{"formula": "full-Heusler TiRu₂Si(110) surface", "case": "18.9 Å thick film", "xc": "mBEEF", "density of states N(E) averaged over approximately E_F ± 0.2 eV [states/eV per atom]": 0.222}
{"formula": "scandium iridium boride (Sc₂Ir₆B)", "sg": "Fm3̄m", "case": "(111) slab, 13.8 Å thick film", "xc": "HSE12s", "calculated band gap [eV]": 0.00}